DFT results

* the first transition state in the aqueous cleavage of the Hf-N bond of HfF3-NH2 (a cluster model of the oxidised surface of a nitride of Hf) by H3PO4, 3 further explicit waters, etchant at 1 mol/L, a path on which the metal first binds the new group; at this point: Hf-O forms: B3LYP-D4/C-PCM interatomic distance r(Hf-N) for the bond to the departing group 2.326 Å, unsigned wavenumber of the imaginary mode 91 cm-1, length of the forming Hf–O bond 2.909 Å, angle between the forming bond and the leaving-group bond 141 °
* the transition state of the gas-phase protolysis Hf(N(CH3)2)4 + (CH3)3CNH2 → Hf((CH3)3CNH)(N(CH3)2)3 + HN(CH3)2, singlet path: ωB97X-D3(BJ) r(Hf–N) for the bond being broken 2.29 Å, MBO(Hf–N) for the breaking bond 0.57, r(H–N) for the bond being broken 1.31 Å, MBO(H–N) for the breaking bond 0.41, length of the forming Hf–N bond 2.32 Å, Hf–N Mayer bond order (forming bond) 0.57
* TS2 for the aqueous HF cleavage of the Hf-N bond in the HfF3-NH2 cluster modelling an oxidized Hf nitride surface, 3 further explicit waters, etchant at 1 mol/L, a path on which the metal first binds the new group; at this point: Hf-N breaks: B3LYP-D4/C-PCM interatomic distance r(Hf-N) for the bond to the departing group 3.060 Å, unsigned wavenumber of the imaginary mode 150 cm-1